Calculated properties

amorphous SiO2 surface with OH at an areal density of 4.1 nm⁻², surface O atom (bonded to 2 Si, and to Ti of the adsorbate; 0.8 Å below the adsorbate-free surface's top heavy atom) beside intact adsorbed Ti(OMe)4, surface concentration Γ = 0.69 nm⁻² by r2SCAN+rVV10 (remark: one small patch, and a learned potential made the glass; the surface is metastable, as it has a lower form) -> shortest bond length O-Si 1.63 Å, longest bond length O-Si 1.93 Å, bond length O-Ti (to the adsorbate) 2.02 Å
clean surface of InGaZnO4 in the amorphous phase, surface O atom (bonded to 2 Si of the adsorbate; 0.7 Å above the adsorbate-free surface's top heavy atom) beside reacted Si2H6 (split into H3OSi (with O from the slab, with no bond to the surface) and SiH3 (on O)), surface concentration Γ = 0.86 nm⁻² by r2SCAN+rVV10 (remark: one small patch, and a learned potential made the glass; other products may be lower) -> shortest bond length O-Si (to the adsorbate) 1.63 Å, longest bond length O-Si (to the adsorbate) 1.64 Å